Simulation summary

When InNaGeSe4 (P1) is calculated with HSE, the theoretical min. direct gap is 1.94 eV and the theoretical Eg (with SOC) is 1.90 eV. When IrCa (P63/mmc) is calculated with r²SCAN, the ρ is 7.96 g/cc, the formation energy ΔEcp relative to the most competing phases is 17 meV per atom, the cohesive energy of the solid is 5.05 eV/atom and the density of states at the Fermi energy is 0.26 per eV per atom. We ran r2SCAN+U+rVV10 on Ti3Co9Si16B2O50 (Cm) and found that its G is 35 GPa and its Young modulus is 89 GPa. When ScZnCuO3(11-20) surface (R3m) is calculated with r²SCAN, the surface energy σ is 1.19 J m⁻². We ran r²SCAN on TaHf2B2 (P4/mbm) (spin polarization neglected) and found that its heat of formation is -0.55 eV/atom. When HgSrTe2 (P3m1) is calculated with r2SCAN+rVV10, the heat of formation is -0.95 eV/atom. We ran r2SCAN+rVV10 on NiTh2La (Pnma) and found that its ρ is 10.02 g/cc, its formation energy ΔEcp relative to the most competing phases is 46 meV per atom, its cohesive energy of the solid is 5.62 eV/atom and its density of states at the Fermi energy is 1.15 per eV per atom. When Nowotny–Juza MgLiAs is calculated with r2SCAN+rVV10, the theoretical bandgap energy is 1.71 eV. When MnYB2 (Pnma) is calculated with r²SCAN, the magnetisation μ₀M with spins free to rotate is 0.00 T and the EFM − E_min (minimum over collinear and non-collinear orders) is 41 meV per magnetic atom. When Pd4Fe2Cr (C2/m) is calculated with r²SCAN, the K0 is 169 GPa. We ran r²SCAN on NaSr2O6 (P42/mnm) and found that its atomic volume is 14.8 Å³ per atom. When SnZn15SrGe15Sb32 (P-4) is calculated with HSEsol, the ρ is 5.55 g/cc and the formation energy ΔEcp relative to the most competing phases is 82 meV per atom.